First-principles data

Task: estimate the SevenNet-0 (machine-learned potential) result for BaVNiP2 [I-4m2, No. 119] (-0.8% isotropic strain within the (110) plane).
Answer: min. optical phonon freq. at Γ (imag. as negative) 82.49 cm^-1

Q: What does GGA-PBEsol give for CdHgBe4S6 [P3m1, No. 156]?
A: The min. optical phonon freq. at Γ (imag. as negative) is 21.41 cm^-1.

Task: estimate the GGA-PBEsol result for SnCSi [P-3m1].
Answer: min. optical phonon freq. at Γ (imag. as negative) 71.01 cm^-1

Q: What does HSE03 give for L10 NiFe [P4/mmm] (+1.5% biaxial strain in the (110) plane)?
A: The min. optical phonon freq. at Γ (imag. as negative) is 196.9 cm^-1.

Q: What does HSE12s give for LiMoOsAl [F-43m, No. 216]?
A: The min. optical phonon freq. at Γ (imag. as negative) is 177.7 cm^-1.

Task: estimate the GGA-PBEsol result for Hf3Si2 [P4/mbm, No. 127] (biaxially strained by -3% in the (110) plane, cell otherwise fixed).
Answer: min. optical phonon freq. at Γ (imag. as negative) 104.2 cm^-1

Task: estimate the DFT-LDA result for InAl3Sb2P2 [P3m1] (+1.5% uniaxial strain along [1-100]).
Answer: min. optical phonon freq. at Γ (imag. as negative) 38.77 cm^-1

Task: estimate the rVV10 result for F [Fmmm, No. 69] (at a pressure of 2 GPa).
Answer: min. optical phonon freq. at Γ (imag. as negative) -63.39 cm^-1